DFT results

HSE06 predicts that Sr2N2S (space group C2/c, No. 15) has a calculated bandgap of 1.64 eV.

r2SCAN gives CaPbIn2O6 (space group R3, No. 146) a calculated bandgap of 1.52 eV.

HSE06 gives FrIrTeO6 (space group Imma, No. 74) a calculated bandgap of 1.26 eV.

r2SCAN+U+rVV10 predicts that Rb3Mn2Br5Cl2 (space group I4/mmm, No. 139) has a calculated bandgap of 4.00 eV.

HSE06 gives CoRhS4 (space group P21/c, No. 14) a calculated bandgap of 0.00 eV.

r2SCAN gives Nb5Rh6Sn (space group Cmmm, No. 65) a calculated bandgap of 0.00 eV.

r2SCAN predicts that Ti4GaGeN2 (space group P-6m2, No. 187) has a calculated bandgap of 0.00 eV.

HSE06 predicts that MgMnSb (space group P4/nmm, No. 129) has a calculated bandgap of 0.00 eV.

HSE06 gives CsPuO2 (space group R-3m, No. 166) a calculated bandgap of 0.60 eV.

r2SCAN+rVV10 predicts that BaTeSe4 (space group C2/c) has a calculated bandgap of 0.00 eV.

HSE06 predicts that SmYbS3 (space group Cmcm, No. 63) (remark: 4f levels left out) has a calculated bandgap of 1.62 eV.

HSE06 predicts that C13H14Br2Ti (space group C2/c, No. 15) has a calculated bandgap of 2.76 eV.

HSE06 predicts that Ba6Gd2W3O18 (space group R-3m, No. 166) has a calculated bandgap of 4.09 eV.

HSE06 predicts that K2HgCdF6 (space group P21/c, No. 14) has a calculated bandgap of 3.90 eV.

HSE06 gives EuYbH2I2 (space group P4mm, No. 99) a calculated bandgap of 2.21 eV.

HSE06 predicts that C14H15Br2NO (space group P-1, No. 2) has a calculated bandgap of 4.77 eV.

r2SCAN predicts that cubic K2NiFe(CN)6 has a calculated bandgap of 3.16 eV.

HSE06 predicts that CaAlF5 (space group P212121, No. 19) has a calculated bandgap of 9.85 eV.

HSE06 gives Y2BiSbO8 (space group Cmmm, No. 65) a calculated bandgap of 1.94 eV.

HSE06 predicts that CrO(PO4) (space group P-1, No. 2) has a calculated bandgap of 1.80 eV.

HSE06 gives Mg2V2O7 (space group C2/m, No. 12) a calculated bandgap of 3.99 eV.

HSE06 gives NaCoMnCl6 (space group C2/c, No. 15) a calculated bandgap of 1.79 eV.

HSE06 gives hexagonal GeSb2Te4 (space group R-3m) a calculated bandgap of 0.52 eV.

r2SCAN predicts that LaAu2Zn6 (space group P4/mmm, No. 123) has a calculated bandgap of 0.00 eV.